First-principles data

Crystal	Space group	System	Theory	Remark	Result
monoclinic Gd2Mo3O12	-	-	HSE06, on the structure from r2SCAN+U+rVV10	-	clamped-ion dielectric permittivity ε(∞) 3.95
NdTeF	P4/nmm, no. 129	-	r²SCAN	-	V/N 22.5 Å³/atom
Zr6FeSn2	P-62m, no. 189	(11-21)-oriented surface	r²SCAN	-	surface energy σ 1.63 J/m2
LaCoSi2	Cmcm, no. 63	-	r²SCAN	-	ΔHf -0.67 eV per atom
CuHg2BS4	I-4, no. 82	-	full matrix elements in PBEsol, on HSE06's bands	-	full-matrix-element electron mobility 530 cm²/(V s)
MnPd4	Cmmm, no. 65	(131)-oriented surface	r²SCAN	-	surface energy σ 1.68 J/m2
Sc3BiO	Pm-3m, no. 221	-	r2SCAN+rVV10	-	ΔHf -1.48 eV per atom
Sc2VO5	P1	-	r²SCAN	the magnetic order is undecided	largest atom-resolved magnetic moment 1.26 μ_B; μ_0M_s 0.13 T